Calculated properties

tetragonal SrHfO3 (I4/mcm), Y substituting for Hf, 1 in 6 / r2SCAN+D3(BJ)-ATM (remark: doubtful: the cell's symmetry or starting geometry may have kept it from a lower structure) / calculated widest gap near the Fermi level 4.510 eV / calculated gap between filled and empty levels 0.000 eV [observed: undoped SrHfO3 (cubic perovskite, Pm-3m): band gap 6.1 eV]
H6 Mg2 Sr1 (P3̄1m, No. 162) / CAM-B3LYP / calculated widest gap near the Fermi level 7.120 eV / calculated gap between filled and empty levels 7.120 eV
Cd1 Mg3 O7 Zn3 (Cm, No. 8) / HSEsol / calculated widest gap near the Fermi level 2.756 eV / calculated gap between filled and empty levels 2.756 eV
Ge1 K1 La1 S4 (P2₁, No. 4), neutral Ge(S) defect (site 4 of 4), supercell size: 28 atoms / mBEEF / calculated widest gap near the Fermi level 0.939 eV / calculated gap between filled and empty levels 0.708 eV [observed: undoped Ge1 K1 La1 S4 (monoclinic, P21): band gap 3.4 eV]
BeAg2GeS4 (I-4), In substituting for Ge, 1 in 4 / rev-vdW-DF2 / calculated widest gap near the Fermi level 1.369 eV / calculated gap between filled and empty levels 0.000 eV
Br2 Pt1 Se2, neutral v(Se) defect in a sheet, supercell size: 20 atoms / DFT (PBEsol) / calculated widest gap near the Fermi level 0.526 eV / calculated gap between filled and empty levels 0.231 eV
monoclinic Ga₂Se₃, Ti(Ga) defect (site 2 of 2), 1 in every 12 substituted / DFT (PBEsol) / calculated widest gap near the Fermi level 0.829 eV / calculated gap between filled and empty levels 0.048 eV [observed: undoped Ga2Se3 (β, Cc): band gap 2.04 eV (77 K, indirect, electroabsorption)]
Fr2 Se2 Zn1 (Ibam, No. 72), Al(Zn) defect, 1 in every 6 substituted / hybrid DFT (HSE06) / calculated widest gap near the Fermi level 2.458 eV / calculated gap between filled and empty levels 0.000 eV
As1 Cd1 Sb1 Sr2 (Cmc2₁, No. 36), Sn(Sb) defect, 1 in every 6 substituted / DFT (r2SCAN) / calculated widest gap near the Fermi level 0.435 eV / calculated gap between filled and empty levels 0.000 eV
MgIn2GeO6 (R3), neutral In vacancy (site 2 of 2), 40-atom cell / DFT (LDA) / calculated widest gap near the Fermi level 1.984 eV / calculated gap between filled and empty levels 0.000 eV
Ca1 I6 Sr2, neutral v(I) defect (next to 3 Sr) in a sheet, supercell size: 45 atoms / hybrid DFT (HSE06) / calculated widest gap near the Fermi level 3.298 eV / calculated gap between filled and empty levels 1.484 eV / net spin moment of the cell 1 μB / largest spin moment on one atom 0.068 μB
In6Ga2P3As5 (P1), neutral In vacancy (site 5 of 6), 32-atom cell / hybrid DFT (HSE06) / calculated widest gap near the Fermi level 0.727 eV / calculated gap between filled and empty levels 0.000 eV
CaLaCuSSe2 (Cmcm) / DFT (LDA) / calculated widest gap near the Fermi level 1.125 eV / calculated gap between filled and empty levels 1.125 eV
Al1 Ga2 In1 Sb4 (C2, No. 5), Sn(In) defect, 1 in every 6 substituted / hybrid DFT (HSE06) / calculated widest gap near the Fermi level 0.624 eV / calculated gap between filled and empty levels 0.000 eV
F2 O1 V1 (Cc, No. 9), Al(V) defect, 1 in every 8 substituted / DFT (r2SCAN) (remark: doubtful) / calculated widest gap near the Fermi level 0.801 eV
ordered Sn₀.₅Ge₀.₅Te (C2, No. 5), Bi(Sn) defect (site 2 of 3), 1 in every 9 substituted / hybrid DFT (HSE06) / calculated widest gap near the Fermi level 0.268 eV / calculated gap between filled and empty levels 0.000 eV